Task: estimate the RPBE//r²SCAN+rVV10 result for Ir(100) slab, initially bare, with I surface coverage of 10.2 atoms per square nanometre (surface area of 1.18 nm² per cell) (remark: a rebuilt layer, which a real surface needn't reach; r2SCAN+rVV10 missed its lab check on level shifts).
Answer: work function 5.66 eV and change in work function from the unmodified surface 0.26 eV